Calculated properties

With r2SCAN+rVV10, we obtain for the thallium neptunium selenide Tl₄NpSe₄ (C2/m, no. 12) an electrons per atom (filled shells, Se 4p) of 4.4 and a band centre from the valence band top (filled shells, Se 4p) of -2.19 eV.
With r2SCAN, we obtain for Ag₂Au₇Al₂ intermetallic (Imm2, no. 44) an electrons per atom (filled shells, Ag 4d) of 9.9, a band centre from the Fermi level (filled shells, Ag 4d) of -4.65 eV, an electrons per atom (filled shells, Au 5d) of 9.7, a band centre from the Fermi level (filled shells, Au 5d) of -4.89 eV, an electrons per atom (filled shells, Al 3p) of 2.5 and a band centre from the Fermi level (filled shells, Al 3p) of -4.44 eV.
With r2SCAN+rVV10, we obtain for the scandium chromium telluride ScCrTe₄ (Imma, no. 74) an electrons per atom (filled shells, Sc 3d) of 1.8, an electrons per atom (filled shells, Cr 3d) of 4.9, a band centre from the Fermi level (filled shells, Cr 3d) of -1.75 eV, an electrons per atom (filled shells, Te 5s) of 1.8, a band centre from the Fermi level (filled shells, Te 5s) of -10.65 eV and an electrons per atom (filled shells, Te 5p) of 4.4.
Calculations on Hf₂MnIr intermetallic (P4/mmm, no. 123) with r2SCAN yield an electrons per atom (filled shells, Hf 5d) of 3.0, a band centre from the Fermi level (filled shells, Hf 5d) of -2.74 eV, an electrons per atom (filled shells, Mn 3d) of 6.0, a band centre from the Fermi level (filled shells, Mn 3d) of -1.11 eV, an electrons per atom (filled shells, Ir 5d) of 7.9 and a band centre from the Fermi level (filled shells, Ir 5d) of -3.71 eV.
Calculations on Mg₃Zn₈In intermetallic (P3m1, no. 156) with r2SCAN yield an electrons per atom (filled shells, Zn 3d) of 10, a band centre from the Fermi level (filled shells, Zn 3d) of -7.99 eV, an electrons per atom (filled shells, In 5s) of 1.7, a band centre from the Fermi level (filled shells, In 5s) of -5.98 eV, an electrons per atom (filled shells, In 5p) of 3.4 and a band centre from the Fermi level (filled shells, In 5p) of -3.86 eV.
With r2SCAN, we obtain for IrPd₅ intermetallic (Cmmm, no. 65) an electrons per atom (filled shells, Ir 5d) of 7.9, a band centre from the Fermi level (filled shells, Ir 5d) of -2.82 eV, an electrons per atom (filled shells, Pd 4d) of 9.2 and a band centre from the Fermi level (filled shells, Pd 4d) of -2.84 eV.
With r2SCAN, we obtain for Nb2VMn5B2 (P4/mbm) an electrons per atom (filled shells, Nb 4d) of 4.2, a band centre from the Fermi level (filled shells, Nb 4d) of -2.77 eV, an electrons per atom (filled shells, V 3d) of 3.9, a band centre from the Fermi level (filled shells, V 3d) of -2.10 eV, an electrons per atom (filled shells, Mn 3d) of 5.8 and a band centre from the Fermi level (filled shells, Mn 3d) of -2.44 eV.
Calculations on Hf1 In3 Ni1 Rh2 Zr2 (Amm2, no. 38) with r2SCAN yield an electrons per atom (filled shells, Rh 4d) of 8.3, a band centre from the Fermi level (filled shells, Rh 4d) of -2.78 eV, an electrons per atom (filled shells, In 5s) of 1.1, a band centre from the Fermi level (filled shells, In 5s) of -6.21 eV, an electrons per atom (filled shells, In 5p) of 2.4 and a band centre from the Fermi level (filled shells, In 5p) of -2.86 eV.
With r2SCAN+rVV10, we obtain for Ag1 Ge1 S1 Te1 (Cm, no. 8) an electrons per atom (filled shells, Ag 4d) of 9.8, a band centre from the Fermi level (filled shells, Ag 4d) of -3.55 eV, an electrons per atom (filled shells, Ge 4s) of 1.6, a band centre from the Fermi level (filled shells, Ge 4s) of -8.61 eV, an electrons per atom (filled shells, Ge 4p) of 2.3 and an electrons per atom (filled shells, Te 5s) of 1.8.
With r2SCAN+U, we obtain for CsMn(CO3)2 (P-1) an electrons per atom (filled shells, Cs 5p) of 6.0, a band centre from the valence band top (filled shells, Cs 5p) of -6.66 eV, an electrons per atom (filled shells, Mn 3d) of 4.9, a band centre from the valence band top (filled shells, Mn 3d) of -3.48 eV, an electrons per atom (filled shells, C 2p) of 1.4 and a band centre from the valence band top (filled shells, C 2p) of -6.53 eV.
With r2SCAN+rVV10, we obtain for C₁₉H₁₂INO (P2₁, no. 4) an electrons per atom (filled shells, N 2p) of 2.4, a band centre from the valence band top (filled shells, N 2p) of -6.85 eV, an electrons per atom (filled shells, I 5p) of 4.9 and a band centre from the valence band top (filled shells, I 5p) of -1.73 eV.
With r2SCAN+rVV10, we obtain for Si₂C₂H₃Cl₅ (P1̄, no. 2) an electrons per atom (filled shells, Si 3p) of 1.9, an electrons per atom (filled shells, C 2p) of 3.5, a band centre from the valence band top (filled shells, C 2p) of -3.84 eV, an electrons per atom (filled shells, H 1s) of 0.7, a band centre from the valence band top (filled shells, H 1s) of -4.85 eV and an electrons per atom (filled shells, Cl 3p) of 5.4.
Calculations on Ca₂ZrNi₉ intermetallic (R3̄m, no. 166) with r2SCAN yield an electrons per atom (filled shells, Zr 4d) of 3.0, a band centre from the Fermi level (filled shells, Zr 4d) of -2.75 eV, an electrons per atom (filled shells, Ni 3d) of 8.9 and a band centre from the Fermi level (filled shells, Ni 3d) of -2.00 eV.
With r2SCAN+rVV10, we obtain for the rubidium zinc indium chloride RbZn₂InCl₆ (C2/c, no. 15) an electrons per atom (filled shells, In 5p) of 0.9, an electrons per atom (filled shells, Cl 3p) of 5.6 and a band centre from the valence band top (filled shells, Cl 3p) of -2.43 eV.
With r2SCAN+rVV10, we obtain for the lanthanum bismuth antimonide La₁₀Bi₃Sb₃ (P6̄2m, no. 189) an electrons per atom (filled shells, Bi 6p) of 3.5, a band centre from the Fermi level (filled shells, Bi 6p) of -2.52 eV, an electrons per atom (filled shells, Sb 5s) of 1.5, a band centre from the Fermi level (filled shells, Sb 5s) of -9.28 eV, an electrons per atom (filled shells, Sb 5p) of 3.6 and a band centre from the Fermi level (filled shells, Sb 5p) of -2.58 eV.
Calculations on Tl₃AsS₄ fangite with r2SCAN+rVV10 yield an electrons per atom (filled shells, S 3p) of 4.5 and a band centre from the valence band top (filled shells, S 3p) of -2.30 eV.